First-principles data

Si (space group Fd-3m), Ir on Si's site at the Frank partial of interstitial type, Burgers vector 1/3⟨111⟩, line along ⟨110⟩, fault plane (111), core structure: 5/7 ring, with every atom fourfold, one defect per 15.4 Å of line / DFT-r2SCAN / distance from Ir to its nearest atom (at the core, charge -1): 2.34 Å / Löwdin charge of Ir (at the core, charge -1): 0.22 e / distance of its best site from the core's centre (charge -1): 0.6 Å / excess Voronoi volume of its best site in the clean core (charge -1): -2.9 %
hydroxylated α-Al2O3(0001), with 15.3 bridging OH per nm², C atom (bonded to 3 H and N; one of 6 alike) of intact adsorbed Ta(NtBu)(NMe2)3, coverage 0.73 per nm² / r2SCAN on r2SCAN+rVV10 geometries / Bader charge of C (ground state): 0.32 e / Bader charge of C (with the core hole, counting its charge): -0.77 e / adsorbate's gain of Bader electrons with the core hole (which overstates the charge transfer): 0.08 / range of the initial-state C 1s shifts over the like atoms (highest less lowest): 0.44 eV
hydroxylated α-cristobalite SiO2(101) (single silanols, 4.9 OH/nm²), band of the Si-O stretch of OH bonded to Si (mixed with the motion of the slab's own bonds; the lower in wavenumber of 2 such; one mode per cell) at the reacting site before the step O-HfCl3* + MeNH2 → O-HfCl2(NHMe)* + HCl (earlier: HfCl4 binds at O-H and loses Cl as HCl), lateral cell size 1.6 nm² / DFT-PBEsol (remark: not checked against measurements) / infrared intensity (per cell, field normal to the surface): 80 km/mol
CuAu-ordered GaAlAs2 (space group P-4m2), vanadium (V, which isn't a vacancy) on Ga's site, an ordered alloy / DFT-HSE06 (remark: this method missed its lab check on levels) / zero phonon line (hole capture at charge -1): 1.42 eV / relaxation energy (hole capture at charge -1): 0.18 eV / mean phonon energy (hole capture at charge -1): 29 meV / lower bound on the Huang Rhys factor (hole capture at charge -1): 6.4 / classical barrier to nonradiative capture (hole capture at charge -1): 2.12 eV / emission peak if radiative (hole capture at charge -1): 1.24 eV
SiC (space group P63mc, #186), polytype 6H / DFT-r2SCAN / Bader charge of C (on the site beside 4 Si): -2.76 e / Bader charge of Si (on the site beside 4 C): 2.76 e
amorphous In-Ga-Zn oxide (In:Ga:Zn = 2:1:1), Ga atom (bonded to 4 O; 3.67 Å from the defect) at an O vacancy with one H 3.7 Å away (charge -1; as H on metal; the missing O was bonded to 1 In, 1 Ga and 1 Zn; the metals nearest to the vacant site are In at 2.2 Å, In at 2.6 Å, Ga at 3.3 Å, Zn at 3.6 Å and Ga at 3.8 Å) / DFT-r2SCAN (remark: such values missed their lab check; a learned potential made the glass; it may ionize in a larger cell; metals trap two of the electrons, and in HSE06 such forms are almost never as stable as charge +1; includes a lasting rearrangement of the glass) / quadrupole coupling C_Q of ⁷¹Ga: 18.8 MHz / field-gradient asymmetry η: 0.58
monoclinic HfO2 (space group P21/c), S on O's site next to Sr on Hf's site, in its lowest form at each charge / DFT-HSE06 (remark: not checked against measurements) / relaxation volume (charge -2, Fermi level at the valence band top): 16.6 Å³ / relaxation volume (charge -2, Fermi level at the conduction band bottom): 16.5 Å³ / slope of the formation energy with tensile biaxial strain in the (001) plane (charge -2, Fermi level at the valence band top): -583 meV/% / slope of the formation energy with tensile strain under uniaxial stress along [100] (charge -2, Fermi level at the valence band top): -156 meV/%
near-interface V_O in a ZrO2/SiO2/Si(001) heterostructure, 3.7 Å inside the amorphous ZrO2 layer from interface 3 (second SiO2/ZrO2 boundary), 3 Zr neighbours bonded / DFT-HSE06 (remark: one site in one model; a metastable level; this method missed its lab check) / vertical level above valence band of Si (charge +1 to 0): 1.36 eV / relaxation energy after the vertical transition (charge +1 to 0): 0.79 eV / mass-weighted displacement ΔQ between the charge states (+1/0): 3.1 amu^½ Å
amorphous In-Zn oxide (In:Zn = 1:2), O atom (bonded to 1 In and 3 Zn; 2.81 Å from the defect) at an O vacancy holding one H (charge +1; as H on metal; the missing O was bonded to 4 Zn; nearest metals Zn at 1.8 Å, Zn at 1.8 Å, Zn at 2.0 Å, Zn at 2.4 Å and Zn at 3.1 Å) / DFT-r2SCAN (remark: not checked against measurements; a learned potential made the glass; without the cell's charged background, about 0.2 eV higher per unit of positive charge; with the core hole its sign may differ) / initial-state O 1s binding-energy shift (relative to its element's mean in the defect-free film): 0.37 eV / initial-state O 1s binding-energy shift (relative to the same atom without the defect): 0.32 eV
bare Co(0001), C atom (in C6H18N3Ti; bonded to 3 H and N; one of 6 alike) of the adsorbed product of the step Ti(NMe2)4 → Ti(NMe2)3* + NMe2*, coverage 1.19 per nm² / r2SCAN on r2SCAN+rVV10 geometries (remark: the product may have lower forms; the hole is probably overscreened in this small cell; a charge-transfer final state, so the main line may lie higher) / Bader charge of C (with the core hole, counting its charge): -0.76 e / adsorbate's gain of Bader electrons with the core hole (which overstates the charge transfer): 0.72
ZrC (space group Fm-3m, #225), C-site Pt, Δμi ≤ 0 and vacancy E_f ≥ 0 as the only bounds on the rich limits, no limits from other compounds / RPBE on r2SCAN geometries (remark: not checked against measurements) / solution energy (Zr-rich, Pt from bulk Pt): 2.36 eV / solution energy (C-rich, Pt from bulk Pt): 3.23 eV
amorphous In-Ga-Zn oxide (In:Ga:Zn = 2:3:1), Zn atom (bonded to 5 O at 1.88 to 2.50 Å), defect-free, quenched sample 4 / LAK on r2SCAN geometries (remark: such values missed their lab check; a learned potential made the glass) / quadrupole coupling C_Q of ⁶⁷Zn: -23.5 MHz
gaseous MoCl5(NHtBu), name: (tert-butylamido)pentachloromolybdenum / G0W0@ωB97X-D3(BJ)//ωB97X-D3(BJ) (remark: not checked against measurements) / binding energy of occupied level 25 (counted from the highest, with levels of like energy grouped): 24.5 eV / binding energy of occupied level 26 (counted from the highest, with levels of like energy grouped): 24.9 eV / binding energy of occupied level 27 (counted from the highest, with levels of like energy grouped): 25.2 eV / binding energy of occupied level 28 (counted from the highest, with levels of like energy grouped): 28.5 eV
the reaction Ru(Me-amd)2(CO)2* → Ru(Me-amd)2(CO)* + CO* on Ru(0001) precovered with 12.6 Si per nm², 1.59 nm² cell, Me-amd: N,N'-dimethylacetamidinate / RPBE//rev-vdW-DF2 (remark: the layer has a lower arrangement that the search missed; the surface itself rearranges; the layer rearranges into a lower form than its reference; the search may have missed a lower arrangement of the layer; the clean surface was searched harder than the layer; DFT didn't follow the whole path; it binds differently on the clean surface) / energy of the transition state less that on the clean surface, both relative to the gas: 2.48 eV
Ge, substitutional Nb impurity, net charge +1, off-centre Nb in the optimised geometry, akin to an interstitial with an adjacent vacancy / DFT-r2SCAN (remark: rough, as its electronic state depends on the k-points) / distance from Nb to Ge (the 6th nearest Ge among the neighbors of Nb and of its starting site): 2.66 Å / stretching force constant between Nb and Ge (the 6th nearest Ge among the neighbors of Nb and of its starting site): 4.9 eV/Å² / distance from Nb to Ge (the 7th nearest Ge among the neighbors of Nb and of its starting site): 3.04 Å / stretching force constant between Nb and Ge (the 7th nearest Ge among the neighbors of Nb and of its starting site): 1.6 eV/Å² / distance from Nb to Ge (the 8th to 9th nearest Ge among the neighbors of Nb and of its starting site): 3.06 Å / stretching force constant between Nb and Ge (the 8th to 9th nearest Ge among the neighbors of Nb and of its starting site): 1.4 eV/Å²
V at the coincidence interface of Mo(110) with Ti-terminated TiN(111), one solute atom per 0.98 nm², matched at 14:13 surface cells, rotated by 0.8°, TiN strained by 0.2% and -2.7% / DFT-r2SCAN (remark: this method missed its lab check; an idealized interface, with no sites tried inside the TiN) / Rice-Wang change in the work of separation per solute atom (negative if embrittling) (solute on the Mo fracture surface): -0.14 eV / change in the work of separation per area (solute on the Mo fracture surface): -0.02 J/m²